First-principles data

crystal  space group  system  method  remark  result
4H-SiC  -  magnesium at the silicon position (Mg_{Si}), 4H polytype, charge -2, C3v symmetry, local vibrational mode: the 2nd highest of 4, mostly of atoms other than the defect's Mg, 2-fold degenerate, in a phonon gap  r2SCAN  -  mode KE fraction on one C at 2.08 Å from defect Mg (max. of 3 values) 0.25; fraction of the mode's kinetic energy on a C atom 2.09 Å from the defect's Mg atom 0.13; kinetic energy fraction of the mode localized on the 2nd largest contributor of the 3 C neighbors at 2.08 Å from the defect Mg 0.11; mode KE fraction on one C at 2.08 Å from defect Mg (3rd highest of 3 values) 0.08; KE(defect Mg)/KE(mode) 0.04
Si  -  nitrogen at a substitutional site neighboring a hydrogen interstitial (N_{Si}–H_{i}), charge 0, C3v symmetry, local vibrational mode: the 2nd highest of 3, 2-fold degenerate  r2SCAN  -  KE(defect N)/KE(mode) 0.77; fraction of the mode's kinetic energy on a Si atom 1.83 Å from the defect's N atom (larger fraction of 2 such atoms) 0.07; fraction of the mode's kinetic energy on a Si atom 1.83 Å from the defect's N atom (smaller fraction of 2 such atoms) 0.07; fraction of the mode's kinetic energy on a Si atom 1.84 Å from the defect's N atom 0.06
monoclinic HfO2  No. 14  barium at the hafnium position neighboring nitrogen at the oxygen position (Ba_{Hf}–N_{O}), charge +3, at a 3-fold site of O, C1 symmetry, local vibrational mode: the 2nd highest of 2, mainly a stretch of O-N  r2SCAN  -  KE(defect N)/KE(mode) 0.58; fractional contribution to the kinetic energy of the mode from one oxygen atom located 1.28 Å from the defect nitrogen 0.39
GaN  -  boron at the gallium position neighboring zinc at the gallium position (B_{Ga}–Zn_{Ga}), charge -1, C1 symmetry, local vibrational mode: the 7th highest of 8, in a phonon gap  r2SCAN  -  KE(defect B)/KE(mode) 0.23; fractional contribution to the kinetic energy of the mode from one nitrogen atom located 1.70 Å from the defect boron 0.18; fractional contribution to the kinetic energy of the mode from one nitrogen atom located 1.68 Å from the defect boron 0.14; fractional contribution to the kinetic energy of the mode from one nitrogen atom located 1.67 Å from the defect boron 0.13; fractional contribution to the kinetic energy of the mode from one nitrogen atom located 1.60 Å from the defect boron 0.11; inclination to the c axis of the motion of the boron atom in the defect 22 degrees
α-quartz SiO2  P3221  C on Si's site next to F on O's site, charge -1, C1 symmetry, local vibrational mode: the 2nd highest of 3, in a phonon gap  r2SCAN  -  KE(defect C)/KE(mode) 0.36; fractional contribution to the kinetic energy of the mode from one oxygen atom located 1.40 Å from the defect carbon 0.18; fractional contribution to the kinetic energy of the mode from one oxygen atom located 1.46 Å from the defect carbon 0.16; squared amplitude of the normalized mass-weighted eigenvector on a nearby Si atom (larger value of 2 such atoms) 0.12; fraction of the mode's kinetic energy on a nearby Si atom (smaller contribution of 2 such atoms) 0.05; fractional contribution to the kinetic energy of the mode from one oxygen atom located 1.42 Å from the defect carbon 0.05
beta-Si3N4  -  phosphorus at the silicon position (P_{Si}), charge -1, Cs symmetry, local vibrational mode: the only one found about its light atoms, mostly of atoms other than the defect's P, in a phonon gap  r2SCAN  further local modes may be missing; may lie within the host's longitudinal optical band  mode kinetic energy fraction on N at 1.77 Å from the defect P atom (higher value of 2 such neighbors) 0.24; kinetic energy distribution (KED) fraction for the more weakly contributing of 2 N atoms located 1.77 Å from the defect P 0.22; fractional contribution to the kinetic energy of the mode from one nitrogen atom located 1.72 Å from the defect phosphorus 0.18; KE(defect P)/KE(mode) 0.06
corundum (Al2O3)  -  carbon at the aluminum position neighboring carbon at the oxygen position (C_{Al}–C_{O}), charge -1, C1 symmetry, local vibrational mode: the 3rd highest of 3  r2SCAN  may lie within the host's longitudinal optical band  KE(C)/KE(mode) for one of the defect's two C atoms 0.17; fractional contribution to the mode kinetic energy from an O atom in the neighbourhood of the defect 0.15; fraction of the mode's kinetic energy on the other of the two defect C atoms 0.14; fractional contribution to the kinetic energy of the mode from one oxygen atom located 1.43 Å from the defect carbon 0.12; fractional contribution to the kinetic energy of the mode from one oxygen atom located 1.45 Å from the defect carbon 0.11